Calculated properties

compound; space group; method; band gap pressure coefficient [meV/GPa]; calculated dE_g/d ln V [eV]; calculated slope of the minimum direct gap vs. ln(V/V0) [eV]; bulk modulus B [GPa]
Rb6Si2O7; P2_1/c; DFT (r2SCAN); 133; -5.57; -5.57; 41.7